We ran r²SCAN+rVV10 on tetragonal C₈H₁₆HgMnN₁₂S₈ (I4̄, No. 82) and found that its spontaneous magnetization is 0.097 T.
When monoclinic KPuVO₅ (C2/c, No. 15) is calculated with DFT (r2SCAN), the spontaneous magnetization is 0.35 T.
We ran DFT (r2SCAN) on hexagonal Ti (P6₃/mmc, No. 194) and found that its spontaneous magnetization is 0.031 T and its P(E_F) is 10 %.
We ran DFT (r2SCAN) on Hf3Co8In (P3m1) and found that its spontaneous magnetization is 0.75 T and its P(E_F) is -59 %.
We ran DFT (r2SCAN) on trigonal Eu₂O₂(CN₂) (P3̄m1, No. 164) and found that its spontaneous magnetization is 1.35 T and its P(E_F) is 100 %.
We ran DFT (r2SCAN) on monoclinic Sc₄Ag (C2/m, No. 12) and found that its spontaneous magnetization is 0.041 T and its P(E_F) is -6 %.
We ran r²SCAN+rVV10 on tetragonal Rb₂IrBrCl₅ (I4mm, No. 107) and found that its spontaneous magnetization is 0.049 T and its P(E_F) is -100 %.
When orthorhombic Ni₂Pd₂Cu (Cmmm, No. 65) is calculated with DFT (r2SCAN), the spontaneous magnetization is 0.36 T and the P(E_F) is -72 %.
When Sr12P5N2 (C2/m) is calculated with r²SCAN+rVV10, the spontaneous magnetization is 0.055 T and the P(E_F) is 79 %.
We ran r²SCAN+U on hexagonal AgNi₂AuO₄ (P6̄m2, No. 187) and found that its spontaneous magnetization is 0.26 T and its P(E_F) is 65 %.
When orthorhombic La₃UO₇ (Cmcm, No. 63) is calculated with r²SCAN+U, the spontaneous magnetization is 0.065 T.
When monoclinic Rb₃PuF₆ (P2₁/c, No. 14) is calculated with r²SCAN+U, the spontaneous magnetization is 0.27 T.
When YAgUS4 (Imma) is calculated with r²SCAN+rVV10, the spontaneous magnetization is 0.13 T and the P(E_F) is 100 %.
When Mn4Al13Si4 (F-43m) is calculated with DFT (r2SCAN), the spontaneous magnetization is 0.059 T and the P(E_F) is 36 %.
We ran DFT (r2SCAN) on monoclinic Ni₂Pd₆Pt (C2/m, No. 12) and found that its spontaneous magnetization is 0.37 T and its P(E_F) is -44 %.
When tetragonal Rb₂(O₂)₂Cl (P4₂/mnm, No. 136) is calculated with r²SCAN+rVV10, the spontaneous magnetization is 0.22 T and the P(E_F) is -100 %.